{"formula": "SiC", "sg": "No. 44", "xc": "r2SCAN", "lowest zone-centre optic mode frequency (negative when imaginary) [cm^-1]": 324.5}
{"formula": "AlGa2P2As", "sg": "No. 164", "xc": "PBEsol", "lowest zone-centre optic mode frequency (negative when imaginary) [cm^-1]": 67.95, "phonon resistivity ρ_ph perpendicular to c at T = 300 K [μΩ·cm]": 36.59, "c-axis electron-phonon resistivity at 300 K [μΩ·cm]": 36.02, "electron-phonon coupling constant λ": 1.103, "electron MFP at 300 K [nm]": 3.407}